When α-chromia (at 10 GPa) is calculated with DFT (LDA), the magnetic moment is 0.0 μB/atom.
When 6H-perovskite LaBa3Ru2O9 is calculated with DFT-HSE06, the magnetic moment is 0.3 μB/atom.
We ran DFT-HSE06 on tetragonal ZrVN2 (P4/mmm) and found that its magnetic moment is 0.5 μB/atom.
We ran MS2 on cubic NiZrF6 (Fm-3m) and found that its magnetic moment is 0.2 μB/atom.